Q: What does HSE06 give for Co_Mo defect in a free-standing 2H-MoTe₂ monolayer (remark: such values missed their lab check)?
A: The transition level ε(0/-) measured from the VBM is 0.93 eV, the transition level ε(0/-) measured down from the CBM is 0.64 eV and the defect level ε(0/-1) with respect to the vacuum level is -4.29 eV.

Q: What does HSE06 give for the nitrogen-on-oxygen substitutional defect in amorphous indium-gallium-zinc oxide (In:Ga:Zn molar ratio of 2:1:1) (at an O site originally bonded to Ga at 1.83 Å, Ga at 1.88 Å, In at 2.12 Å) (remark: a learned potential made the glass; not checked against measurements, and a related check on crystals missed; one site in one model)?
A: The transition level ε(+/-) measured from the VBM is 1.65 eV.

Q: What does r2SCAN+rVV10 with HSE06 band edges give for Ni incorporated on the W sublattice (Ni(W)) in 2H-WSe₂ (remark: less sure for a partly filled d or f shell; a charge may not be stable; this method missed its lab check)?
A: The transition level ε(-/2-) measured from the VBM is 1.27 eV and the transition level ε(-/2-) measured down from the CBM is 0.23 eV.

Task: estimate the DD-r2SCAN result for Ta incorporated on the Ga sublattice (Ta(Ga)) in hexagonal GaN (in its lowest form at each charge) (remark: not checked against measurements).
Answer: transition level ε(2+/+) measured from the VBM 3.14 eV, pressure dependence of the (+2/+1) level above E_V, d(E_T − E_V)/dP -3 meV/GPa and ∂(E_CBM − ε(+2/+1))/∂P 41 meV/GPa

Task: estimate the DD-RSH-CAM result for Pt incorporated on the Al sublattice (Pt(Al)) in corundum (Al₂O₃) (remark: spin-orbit coupling matters here, and is left out; less sure for a partly filled d or f shell; the carriers may be the host's own; a charge may not be stable; the host's gap may be too wide).
Answer: transition level ε(2+/+) measured from the VBM 1.12 eV and transition level ε(2+/+) measured down from the CBM 8.86 eV

Task: estimate the HSE06 result for BiOCl (monolayer, free-standing), defect: V_Cl (remark: such values missed their lab check).
Answer: transition level ε(-/2-) measured from the VBM 4.01 eV, transition level ε(-/2-) measured down from the CBM -0.24 eV, defect level ε(-1/-2) with respect to the vacuum level -4.17 eV, transition level ε(+/-) measured from the VBM 3.38 eV, transition level ε(+/-) measured down from the CBM 0.39 eV and defect level ε(+1/-1) with respect to the vacuum level -4.80 eV

Q: What does rev-vdW-DF2 give for Cr on Mo's site in free-standing monolayer 2H-MoSe2 (remark: its spin or shape changed in this method; such values missed their lab check)?
A: The transition level ε(0/-) measured from the VBM is 1.54 eV, the transition level ε(0/-) measured down from the CBM is -0.05 eV, the defect level ε(0/-1) with respect to the vacuum level is -3.99 eV, the transition level ε(-/2-) measured from the VBM is 2.38 eV, the transition level ε(-/2-) measured down from the CBM is -0.89 eV and the defect level ε(-1/-2) with respect to the vacuum level is -3.15 eV.

Task: estimate the r2SCAN result for As incorporated on the Zn sublattice (As(Zn)) in wurtzite ZnO (in its lowest form at each charge) (remark: not checked against measurements).
Answer: transition level ε(3+/+) measured from the VBM 0.67 eV, pressure dependence of the (+3/+1) level above E_V, d(E_T − E_V)/dP -26 meV/GPa and ∂(E_CBM − ε(+3/+1))/∂P 36 meV/GPa

Q: What does r2SCAN with HSE06 band edges give for the Pd interstitial (Pdᵢ) in monoclinic ZrO₂ (remark: a lower state may be missing; less sure for a partly filled d or f shell; the host's gap may be too narrow)?
A: The transition level ε(2+/0) measured from the VBM is 3.01 eV and the transition level ε(2+/0) measured down from the CBM is 2.20 eV.

Task: estimate the HSE06 (relaxed in HSE06) result for interstitial O in amorphous In-Ga-Zn oxide (In:Ga:Zn = 1:3:6) (at a site where it rests at charge 0 as a peroxide ion, with O bonded to Ga at 1.92 Å, Zn at 2.23 Å, and O bonded to Ga at 1.92 Å, Ga at 1.94 Å) (remark: a learned potential made the glass; not checked against measurements, and a related check on crystals missed; one site in one model).
Answer: transition level ε(0/2-) measured from the VBM 1.50 eV

Task: estimate the HSE06 result for Au incorporated on the Zr sublattice (Au(Zr)) in HfZrO₄ (P2₁) (an ordered alloy) (remark: spin-orbit coupling matters here, and is left out; less sure for a partly filled d or f shell; a charge may not be stable; the host's gap may be too narrow).
Answer: transition level ε(+/0) measured from the VBM 1.33 eV, transition level ε(+/0) measured down from the CBM 4.42 eV, transition level ε(0/-) measured from the VBM 1.47 eV and transition level ε(0/-) measured down from the CBM 4.28 eV

Task: estimate the r2SCAN+rVV10 + SOC result for a vacancy of B beside an adatom of H in free-standing monolayer h-BN (remark: an unsure charge correction; such values missed their lab check).
Answer: transition level ε(-/2-) measured from the VBM 5.24 eV and defect level ε(-1/-2) with respect to the vacuum level -0.80 eV

Task: estimate the r2SCAN+rVV10 result for Cl_N in free-standing monolayer β-ZrNCl (remark: depends on the cell's size; a carrier spreads over the cell; such values missed their lab check).
Answer: transition level ε(2+/+) measured from the VBM 1.28 eV, transition level ε(2+/+) measured down from the CBM 0.91 eV and defect level ε(+2/+1) with respect to the vacuum level -5.67 eV

Task: estimate the G0W0@r2SCAN + r2SCAN relaxation energies result for Co incorporated on the C sublattice (Co(C)) in 4H-SiC (P6₃mc) (on the 2a site with 4 Si neighbours at a mean 1.89 Å) (remark: less sure for a partly filled d or f shell; a charge may not be stable; the host's gap may be too narrow; not converged with the cell's size; not checked against measurements).
Answer: transition level ε(+/0) measured from the VBM 2.48 eV and transition level ε(0/-) measured from the VBM 2.65 eV

Task: estimate the r2SCAN result for the Rh interstitial (Rhᵢ) in monoclinic HfO₂ (net spin 1 μB at charge +2 and 0 μB at charge +1) (remark: this method missed its lab check).
Answer: transition level ε(2+/+) measured from the VBM 1.53 eV and transition level ε(2+/+) measured down from the CBM 3.05 eV

Task: estimate the G0W0@r2SCAN + r2SCAN relaxation energies result for a Ru substitutional (Ru(Ge)) in diamond-cubic Ge (remark: an unsure finite-size correction; spin-orbit coupling matters here, and is left out; less sure for a partly filled d or f shell; not converged with the cell's size; not checked against measurements).
Answer: transition level ε(0/-) measured from the VBM 0.66 eV

Task: estimate the HSE06 result for interstitial Pd in C (Fd-3m) (remark: a lower state may be missing; not converged with the cell's size; less sure for a partly filled d or f shell; the host's gap may be too narrow; this method missed its lab check).
Answer: transition level ε(2+/+) measured from the VBM 0.41 eV, transition level ε(2+/+) measured down from the CBM 4.88 eV, transition level ε(+/0) measured from the VBM 1.18 eV, transition level ε(+/0) measured down from the CBM 4.12 eV, transition level ε(0/-) measured from the VBM 3.20 eV and transition level ε(0/-) measured down from the CBM 2.10 eV

Q: What does DD-RSH-CAM give for As on F's site in rutile MgF2 (P42/mnm) (remark: the host's gap may be too wide)?
A: The transition level ε(3+/2+) measured from the VBM is 6.67 eV, the transition level ε(3+/2+) measured down from the CBM is 7.53 eV, the transition level ε(2+/+) measured from the VBM is 7.94 eV, the transition level ε(2+/+) measured down from the CBM is 6.26 eV, the transition level ε(+/0) measured from the VBM is 8.71 eV and the transition level ε(+/0) measured down from the CBM is 5.49 eV.

Task: estimate the G0W0@r2SCAN + r2SCAN relaxation energies result for Ba incorporated on the Ga sublattice (Ba(Ga)) in zinc-blende GaAs (remark: not converged with the cell's size; spin-orbit coupling matters here, and is left out; not checked against measurements).
Answer: transition level ε(+/0) measured from the VBM 0.39 eV

Q: What does r2SCAN with HSE06 band edges give for Pt incorporated on the Si sublattice (Pt(Si)) in beta-Si₃N₄ (remark: spin-orbit coupling matters here, and is left out; less sure for a partly filled d or f shell; an unsure finite-size correction; a charge may not be stable; the host's gap may be too narrow)?
A: The transition level ε(2-/3-) measured from the VBM is 3.61 eV and the transition level ε(2-/3-) measured down from the CBM is 2.15 eV.

Task: estimate the HISS result for the Pt interstitial (Ptᵢ) in α-quartz SiO₂ (net spin 1 μB at charge +1 and 0 μB at charge 0) (remark: this method missed its lab check).
Answer: transition level ε(+/0) measured from the VBM 4.59 eV and transition level ε(+/0) measured down from the CBM 4.38 eV

Task: estimate the HSE06 result for Er on Si's site in GeSi3 (P-4m2) (an ordered alloy, on the 2g site with 2 Si + 2 Ge neighbours at a mean 2.38 Å) (remark: a charge may not be stable; this method missed its lab check; 4f levels left out).
Answer: transition level ε(+/0) measured from the VBM 0.26 eV, transition level ε(+/0) measured down from the CBM 0.66 eV, transition level ε(0/-) measured from the VBM 0.26 eV and transition level ε(0/-) measured down from the CBM 0.66 eV

Q: What does DD-RSH-CAM give for Ge incorporated on the Ga sublattice (Ge(Ga)) in zinc-blende GaP (remark: a lower state may be missing; a charge may not be stable; this method missed its lab check)?
A: The transition level ε(+/0) measured from the VBM is 2.06 eV, the transition level ε(+/0) measured down from the CBM is 0.25 eV, the transition level ε(0/-) measured from the VBM is 2.26 eV and the transition level ε(0/-) measured down from the CBM is 0.05 eV.
As measured, GaP (F-43m) has a defect level above the valence band of 0.265 eV (for Ge, acceptor). As measured, GaP (zincblende, F-43m) has a defect level below the conduction band of 0.204 eV (for Ge, donor, Ga site).

Q: What does DD-r2SCAN give for the N–Si complex (N(O)–Si(Ga)) in InGaZnO₄ (P2/m) (with its cations ordered, in its lowest form at each charge) (remark: not checked against measurements)?
A: The transition level ε(2+/+) measured from the VBM is 0.90 eV, the pressure dependence of the (+2/+1) level above E_V, d(E_T − E_V)/dP is -28 meV/GPa and the ∂(E_CBM − ε(+2/+1))/∂P is 51 meV/GPa.